Formula  System  Method  Remark  Result
amorphous Si3N4 with 4.3 NH2 and 4.3 NH per nm²  reaction N-H* + Hf(OtBu)4 → N-Hf(OtBu)3* + tBuOH (Hf(OtBu)4 = tetrakis(tert-butoxo)hafnium) at a full inhibitor layer of acetic acid (bound by AcOH + NH2* → C2H3O2* + NH3; 4.3 per nm²), less one molecule per cell,, 1.16 nm² cell  HSE06-D3(BJ)//r2SCAN+rVV10  not checked against measurements; its edge-sharing tetrahedra may be unusually reactive; one patch of a glass that a learned potential made; the slab has a lower form  transition-state energy relative to the separated reactants 1.08 eV; shift of the transition-state energy by the inhibitor, inhibited less uninhibited surface, each at its best site 2.10 eV; reaction energy before product desorption, relative to the separated reactants 0.97 eV; ΔE_rxn (separated reactants → separated products) 0.62 eV
H-covered Si(111) with one adatom bound to each topmost Si  etch step (*Si)3Si• + BCl3(g) → (*Si)3SiCl + BCl2(g) (the dangling bond taking Cl from BCl3), simulation cell of 1.15 nm²  r2SCAN+rVV10  this method missed its lab check on barriers; semilocal DFT tends to lower or remove radicals' barriers  transition-state energy relative to the separated reactants 0.61 eV; transition-state energy relative to the adsorbed products 0.10 eV
amorphous HfO2 with 6.7 OH per nm²  reaction O-H* + HfCl4 → O-HfCl3* + HCl at a full inhibitor layer of butanethiol (bound by BuSH + OH* → C4H9S* + H2O; 3.3 per nm²), less one molecule per cell,, 1.19 nm² cell  r2SCAN+rVV10  not checked against measurements; an unconfirmed saddle; one patch of a glass that a learned potential made  transition-state energy relative to the separated reactants -0.85 eV; activation energy from the adsorbed state 0.86 eV; shift of the transition-state energy by the inhibitor, inhibited less uninhibited surface, each at its best site 0.80 eV
clean Ru(0001) surface  reaction Ru(C6H6)(chd) → C12H13Ru* + H* (by C-H scission; Ru(C6H6)(chd) = (benzene)(1,3-cyclohexadiene)ruthenium) at a full inhibitor layer of bis(dimethylamino)dimethylsilane (bound by SiMe2(NMe2)2 → SiC6H17N2* + ½ H2; 1.9 per nm²), A = 1.57 nm² per cell  optB88-vdW//r2SCAN+rVV10  not checked against measurements; an unconfirmed saddle; the inhibitors move aside, over an unknown barrier  transition-state energy relative to the separated reactants 0.35 eV; activation energy from the adsorbed state 1.25 eV; shift of the transition-state energy by the inhibitor, inhibited less uninhibited surface, each at its best site 2.81 eV
a-TiSi2O6  reaction Ti-O + H2O → Ti-OH + H-O of one molecule with one Ti-O bond, single 1.75 Å bond picked for low TS energy, attacked Ti 4-fold coordinated by O, leaving O 2-fold coordinated by Ti, bond angle at that O 99°  rev-vdW-DF2 on r2SCAN+rVV10 geometries  barely checked against measurements; a learned potential made the glass; other bonds change too; probably about 0.2 eV too low, to judge by coupled cluster on molecules; the search is unsure in glasses with a metal; the attacked bond doesn't fully break; counted from a lower form of the glass  TS energy (relative to the isolated molecule and bare glass) -0.18 eV
methylated amorphous SiO2 with 2.8 × 10¹⁴ Si-CH3/cm² and 1.4 × 10¹⁴ OH/cm² (SiOCH model)  reaction O-H* + Ru(EtCp)2 → O-Ru(EtCp)* + EtCpH (Ru(EtCp)2 = bis(ethylcyclopentadienyl)ruthenium) at a full inhibitor layer of (diethylamino)trimethylsilane (bound by SiMe3(NEt2) + H* → SiC3H9* + C4H11N; 0.7 per nm²), A = 1.45 nm² per cell  r2SCAN+rVV10  not checked against measurements; one patch of a glass that a learned potential made; the slab may have a lower form  transition-state energy relative to the separated reactants 1.80 eV; activation energy from the adsorbed state 2.56 eV; shift of the transition-state energy by the inhibitor, inhibited less uninhibited surface, each at its best site 0.61 eV; reaction energy before product desorption, relative to the separated reactants 0.96 eV; ΔE_rxn (separated reactants → separated products) 2.38 eV
amorphous Al2O3 with 7.2 OH per nm²  reaction [CH3O3S]* + MoO2Cl2 → Cl* + [CH3O3S]MoO2Cl at a full inhibitor layer of methanesulfonic acid (bound by MeSO3H + OH* → CH3SO3* + H2O; 3.6 per nm²), less one molecule per cell,, 1.11 nm² cell  HSE06-D3(BJ)//r2SCAN+rVV10  not checked against measurements; one patch of a glass that a learned potential made; the slab has a lower form  transition-state energy relative to the separated reactants 0.44 eV; activation energy from the adsorbed state 1.80 eV; reaction energy before product desorption, relative to the separated reactants -0.84 eV; ΔE_rxn (separated reactants → separated products) 0.85 eV
organosilicate glass (SiCOH) with two methyl groups to three Si (modelled as Si27C18O45H54)  reaction Si-O + H2 → Si-H + H-O of one molecule with one Si-O bond, at one 1.61 Å bond picked as typical, with the attacked Si bonded to 4 O, and the leaving O to 2 Si at an angle of 145° to the bond  r2SCAN+rVV10  barely checked against measurements; the glass is a bond-switching model; probably about 0.2 eV too low, to judge by coupled cluster on molecules  TS energy (relative to the isolated molecule and bare glass) 2.68 eV; activation barrier ΔE‡ referenced to the molecule's most stable precursor state at the bond 2.77 eV
bare Cu(111)  reaction [C5H7N2]* + Ru(tmm)(CO)3 → [C5H7N2]Ru(tmm)(CO)2* + CO (Ru(tmm)(CO)3 = tricarbonyl(trimethylenemethane)ruthenium) at a full inhibitor layer of 1,3-dimethylimidazol-2-ylidene (bound by IMe → C5H7N2* + ½ H2; 3.4 per nm²), 1.48 nm² cell  optB88-vdW//r2SCAN+rVV10  not checked against measurements; from a constrained structure, not a true saddle  transition-state energy relative to the separated reactants 3.54 eV; activation energy from the adsorbed state 4.16 eV
clean W(110) surface  reaction C6H6N* + H2 → aniline + H* at a full inhibitor layer of aniline (bound by aniline → C6H6N* + ½ H2; 2.0 per nm²), A = 1.48 nm² per cell  rev-vdW-DF2//r2SCAN+rVV10  r2SCAN+rVV10 missed its lab check on layers' densities and losses; a barrierless path may exist; the saddle covers only part of the step  transition-state energy relative to the separated reactants -0.04 eV; largest on-path barrier, referenced to a local minimum along the path 1.14 eV
native oxide of tungsten, modeled as amorphous WO3 with 4.1 OH per nm²  reaction O-H* + HfCl4 → O-HfCl3* + HCl at a full inhibitor layer of acetic acid (bound by AcOH + OH* → C2H3O2* + H2O; 3.4 per nm²), A = 1.46 nm² per cell  HSE06-D3(BJ)//r2SCAN+rVV10  not checked against measurements; from a constrained structure, not a true saddle; one patch of a glass that a learned potential made  transition-state energy relative to the separated reactants 0.30 eV; activation energy from the adsorbed state 1.76 eV; shift of the transition-state energy by the inhibitor, inhibited less uninhibited surface, each at its best site 1.16 eV
a-TiO2 with a surface OH coverage of 4.1 per nm²  reaction O-H* + HfCl4 → O-HfCl3* + HCl at a full inhibitor layer of acetylacetone (enol) (bound by Hacac + OH* → C5H7O2* + H2O; 2.0 per nm²), less one molecule per cell,, A = 1.46 nm² per cell  HSE06-D3(BJ)//r2SCAN+rVV10  not checked against measurements; one patch of a glass that a learned potential made  transition-state energy relative to the separated reactants -1.11 eV; activation energy from the adsorbed state 0.85 eV; shift of the transition-state energy by the inhibitor, inhibited less uninhibited surface, each at its best site 0.56 eV; reaction energy before product desorption, relative to the separated reactants -1.70 eV; ΔE_rxn (separated reactants → separated products) -1.28 eV
B/P co-doped amorphous silica (3 B and 2 P per 14 Si, Si28B6P4O75 supercell)  reaction P=O + NH3 → P(NH2)-OH of one molecule with one P=O bond, mean from a sample of 3 typical bonds  PBE0-D3(BJ) on r2SCAN+rVV10 geometries  barely checked against measurements; the glass is a bond-switching model; probably about 0.2 eV too low, to judge by coupled cluster on molecules  TS energy (relative to the isolated molecule and bare glass) 1.44 eV
amorphous SiO2 with one OH group to six Si (modelled as Si36O75H6)  reaction Si-OH + H2O → Si-OH + H2O of one molecule with one Si-OH bond, at one 1.61 Å bond picked as typical, with the attacked Si bonded to 4 O, and the leaving O to 1 H and 1 Si at an angle of 127° to the bond  r2SCAN on r2SCAN+rVV10 geometries  barely checked against measurements; the glass is a bond-switching model; probably about 0.2 eV too low, to judge by coupled cluster on molecules  TS energy (relative to the isolated molecule and bare glass) 1.13 eV; activation barrier ΔE‡ referenced to the molecule's most stable precursor state at the bond 1.50 eV
a-Si2N2O  reaction Si-O + HCl → Si-Cl + H-O of one molecule with one Si-O bond, lowest identified by screening such bonds  PBE0-D3(BJ) on r2SCAN+rVV10 geometries  barely checked against measurements; a learned potential made the glass; probably about 0.2 eV too low, to judge by coupled cluster on molecules; the molecule may have easier ways to react; the attacked bond doesn't fully break  TS energy (relative to the isolated molecule and bare glass) 0.33 eV
bare TiN(100) surface  reaction Ru(EtCp)2 → C14H17Ru* + H* (by C-H scission, with the H going to the surface's N; Ru(EtCp)2 = bis(ethylcyclopentadienyl)ruthenium), A = 1.16 nm² per cell  rev-vdW-DF2//r2SCAN+rVV10  r2SCAN+rVV10 missed its lab check on barriers; crowded by its periodic images  transition-state energy relative to the separated reactants 0.16 eV
clean Pt(111) surface  reaction MoCl5 → MoCl4* + Cl* at a full inhibitor layer of aniline (bound by aniline → aniline*; 1.8 per nm²), less one molecule per cell,, A = 1.67 nm² per cell  r2SCAN+rVV10  not checked against measurements  transition-state energy relative to the separated reactants -3.56 eV; activation energy from the adsorbed state 0.24 eV; shift of the transition-state energy by the inhibitor, inhibited less uninhibited surface, each at its best site -0.46 eV; reaction energy before product desorption, relative to the separated reactants -3.72 eV
a-Si:H supercell of composition H12Si108 (hydrogen atomic fraction 10%)  reaction Si-H + H2 → Si-H + H2 of one molecule with one Si-H bond, at one 1.49 Å bond picked for a low transition state, with the attacked Si bonded to 2 H and 2 Si, and the leaving H to 1 Si  r2SCAN on r2SCAN+rVV10 geometries  barely checked against measurements; a learned potential made the glass; other bonds change too; some cells of the glass have a lower form; probably about 0.2 eV too low, to judge by coupled cluster on molecules; the highest of 2 saddles; a higher saddle may lie on the way  TS energy (relative to the isolated molecule and bare glass) 2.00 eV
bare Mo(110)  reaction [C2H5O]* + Mo(NtBu)2(NMe2)2 → NMe2* + [C2H5O]Mo(NtBu)2(NMe2) (Mo(NtBu)2(NMe2)2 = bis(tert-butylimido)bis(dimethylamido)molybdenum) at a full inhibitor layer of ethanol (bound by EtOH → C2H5O* + ½ H2; 5.9 per nm²), less one molecule per cell,, 1.54 nm² cell  r2SCAN+rVV10  not checked against measurements; a lower path may exist; an unconfirmed saddle; the reference layer relaxed to a lower form  transition-state energy relative to the separated reactants 1.96 eV; activation energy from the adsorbed state 2.72 eV
otherwise H-covered 4H-SiC(000-1) with bilayer steps  reaction N2(g) → N2* (addition to dangling bonds; one N atom bonds to each site) at two neighbouring atoms of a step's edge (bare Si and bare Si), 2.62 nm² cell  RPBE//r2SCAN+rVV10  r2SCAN+rVV10 missed its lab check on barriers; a spin crossing wasn't calculated; a structure isn't fully relaxed; its electronic state is in doubt  transition-state energy relative to the separated reactants 0.35 eV
amorphous CaMgSi2O6  reaction Si-O + H2O → Si-OH + H-O of one molecule with one Si-O bond, at one 1.7 Å bond picked for a low transition state, with the attacked Si bonded to 5 O, and the leaving O to 2 Si at an angle of 126° to the bond  r2SCAN on r2SCAN+rVV10 geometries  barely checked against measurements; a learned potential made the glass; other bonds change too; probably about 0.2 eV too low, to judge by coupled cluster on molecules; the search is unsure in glasses with a metal  TS energy (relative to the isolated molecule and bare glass) -0.02 eV
non-crystalline SiCN hydrogenated to 39 at.% H (cell formula Si36N22C28H54)  reaction Si-CH3 + H2O → Si-OH + CH4 of one molecule with one Si-CH3 bond, site selected for a low-lying product state, Si–C distance 1.85 Å, first shell of 2 N and 2 C for the attacked Si, 3 H and 1 Si for the leaving C, Si–C–neighbor angles 108°, 110°, 114°  r2SCAN+rVV10  barely checked against measurements; the glass is a bond-switching model; probably about 0.2 eV too low, to judge by coupled cluster on molecules  TS energy (relative to the isolated molecule and bare glass) 2.50 eV; activation barrier ΔE‡ referenced to the molecule's most stable precursor state at the bond 2.96 eV
wz-CoO(0001) with 5.7 bridging OH nm⁻², as a model of the native oxide on cobalt  reaction [C2H3O2]* + HfCl4 → Cl* + [C2H3O2]HfCl3* at a full inhibitor layer of acetic acid (bound by AcOH + OH* → C2H3O2* + H2O; 5.7 per nm²), less one molecule per cell,, A = 1.40 nm² per cell  HSE06-D3(BJ)//r2SCAN+rVV10  not checked against measurements; from a constrained structure, not a true saddle; the constraint may raise the top  transition-state energy relative to the separated reactants -0.56 eV; activation energy from the adsorbed state 1.65 eV